monoclinic ZrO2, native O interstitial next to Hf at the Zr position, charge +1, spin 1/2, about C1 symmetry, nucleus: Zr with 8 O at 2.10 to 2.30 Å, 2.19 Å from the atom with the most spin | PBEsol on HSE06 geometries (remark: this charge is never the stable one; the sign means little, as η is near 1) | ⁹¹Zr quadrupole coupling constant CQ: 33.8 MHz